Computed values

## (110) surface of silicon with every outermost atom terminated by a single hydrogen atom, etch step F(g) → F (on the site's neighbour Si), with the surface's Si-Si (the named bond) parted (the first reaction of F• near the Si-Si chain bond of (*Si)(*SiH)SiF2; once the site has reacted with 1 HF), 1.25 nm² cell
r²SCAN+rVV10 results
zero-point energy correction to the reaction energy relative to the separated reactants: 0.07 eV

## Ge(111), with one H on each top Ge atom, etch step (*Ge)GeF3 + F2(g) → *GeF + GeF4(g) (F2 breaking the last Ge-Ge back bond; once the site has reacted with 2 HF), 1.25 nm² cell
r²SCAN+rVV10 results
remark: may include the relief of strain in an etched pit
ZPE(separated products) − ZPE(separated reactants): 0.04 eV